DFT results

amorphous HfO₂ with 6.7 OH/nm², reaction acetone → C3H5O* + H* (as an enolate), simulation cell cross-section 1.19 nm² | r2SCAN+rVV10 (remark: this method missed its lab check on barriers; one patch of a glass that a learned potential made) | barrier height measured from the adsorbed state: 0.73 eV | transition-state energy relative to the separated reactants: -0.33 eV